DFT results

When La2LiAg3 in R-3m is calculated with PBEsol, the density of states within about 0.4 eV of the Fermi level is 1.012 states/eV per atom. We ran PBEsol on the (11-20) facet of wurtzite ZnTe (8.6 Å thick film) and found that its surface energy is 0.3 J/m2. In experiments on ZnTe (F-43m), the surface energy is 0.56 J/m² ((110) face, fracture energy, fracture experiments).